First-principles data

crystal & symmetry & functional & result \\
\hline
C3 Ta2 Y2 & No. 12 & DFT (r2SCAN) & Y 4d orbital occupancy per atom 2.0; Ta 5d orbital occupancy per atom 3.7; C 2p orbital occupancy per atom 3.3; occupied C 2p band center relative to the Fermi level -3.26 eV \\
Am1 Br6 Li2 & No. 162 & r2SCAN+rVV10 & Am 6d orbital occupancy per atom 2.2; Am 5f orbital occupancy per atom 6.1; band center ε_5f − E_VBM of occupied Am states -1.32 eV; Br 4p orbital occupancy per atom 5.3; band center ε_4p − E_VBM of occupied Br states -1.68 eV \\
Sr2Pt4As2P & I-4m2 & DFT (r2SCAN) & P 3p orbital occupancy per atom 3.9; occupied P 3p band center relative to the Fermi level -4.23 eV \\
La1 Rh1 Tl1 & No. 189 & DFT (r2SCAN) & La 5d orbital occupancy per atom 2.1; occupied La 5d band center relative to the Fermi level -2.27 eV; La 4f orbital occupancy per atom 0.2; occupied La 4f band center relative to the Fermi level -1.54 eV; Rh 4d orbital occupancy per atom 8.4; occupied Rh 4d band center relative to the Fermi level -2.00 eV \\
Mn1 Sn2 & No. 70 & DFT (r2SCAN) & Mn 3d orbital occupancy per atom 5.8; occupied Mn 3d band center relative to the Fermi level -2.67 eV; Sn 5s orbital occupancy per atom 1.6; occupied Sn 5s band center relative to the Fermi level -7.10 eV; Sn 5p orbital occupancy per atom 2.6; occupied Sn 5p band center relative to the Fermi level -3.42 eV \\
Cu1 Ga2 La3 & No. 62 & DFT (r2SCAN) & Ga 4s orbital occupancy per atom 1.2; occupied Ga 4s band center relative to the Fermi level -5.87 eV; Ga 4p orbital occupancy per atom 2.3; occupied Ga 4p band center relative to the Fermi level -1.22 eV \\
Ce1 Li2 Mo1 O4 & No. 119 & r2SCAN+U & O 2p orbital occupancy per atom 5.0; band center ε_2p − E_VBM of occupied O states -5.37 eV \\
Pd3 Si1 Sr1 & No. 129 & DFT (r2SCAN) & Pd 4d orbital occupancy per atom 9.4; occupied Pd 4d band center relative to the Fermi level -3.02 eV; Si 3p orbital occupancy per atom 3.0; occupied Si 3p band center relative to the Fermi level -3.29 eV \\
Al1 Ir4 Si3 Sr2 & No. 115 & DFT (r2SCAN) & Ir 5d orbital occupancy per atom 8.3; occupied Ir 5d band center relative to the Fermi level -3.23 eV; Al 3p orbital occupancy per atom 2.0; occupied Al 3p band center relative to the Fermi level -4.08 eV; Si 3p orbital occupancy per atom 2.9; occupied Si 3p band center relative to the Fermi level -4.17 eV \\
Au4 Ca1 Zn2 & No. 139 & DFT (r2SCAN) & Au 5d orbital occupancy per atom 9.8; occupied Au 5d band center relative to the Fermi level -4.80 eV; Zn 3d orbital occupancy per atom 10; occupied Zn 3d band center relative to the Fermi level -7.68 eV \\
Ba6PtCuAu2 & R3 & DFT (r2SCAN) & Ba 5p orbital occupancy per atom 6.0; occupied Ba 5p band center relative to the Fermi level -14.34 eV; Pt 5d orbital occupancy per atom 9.5; occupied Pt 5d band center relative to the Fermi level -2.95 eV; Cu 3d orbital occupancy per atom 9.9; occupied Cu 3d band center relative to the Fermi level -2.76 eV \\
Co4 Si1 & No. 87 & DFT (r2SCAN) & Co 3d orbital occupancy per atom 7.8; occupied Co 3d band center relative to the Fermi level -2.87 eV; Si 3p orbital occupancy per atom 3.3; occupied Si 3p band center relative to the Fermi level -5.13 eV \\
Fe5Co4 & I4/mmm & DFT (r2SCAN) & Fe 3d orbital occupancy per atom 6.7; occupied Fe 3d band center relative to the Fermi level -3.03 eV; Co 3d orbital occupancy per atom 7.7; occupied Co 3d band center relative to the Fermi level -2.99 eV \\
In2 Mg5 Zn1 & No. 194 & DFT (r2SCAN) & Zn 3d orbital occupancy per atom 10; occupied Zn 3d band center relative to the Fermi level -7.87 eV; In 5s orbital occupancy per atom 1.6; occupied In 5s band center relative to the Fermi level -6.08 eV; In 5p orbital occupancy per atom 3.9; occupied In 5p band center relative to the Fermi level -2.38 eV \\
Ag1 Ba2 Mg1 & No. 63 & DFT (r2SCAN) & Ba 5p orbital occupancy per atom 6.0; occupied Ba 5p band center relative to the Fermi level -14.48 eV; Ag 4d orbital occupancy per atom 9.9; occupied Ag 4d band center relative to the Fermi level -4.81 eV \\
Ag1 S3 Sr1 Y1 & No. 63 & DFT (r2SCAN) & Ag 4d orbital occupancy per atom 9.8; band center ε_4d − E_VBM of occupied Ag states -3.88 eV; Y 4d orbital occupancy per atom 1.8; S 3p orbital occupancy per atom 5.0; band center ε_3p − E_VBM of occupied S states -2.26 eV \\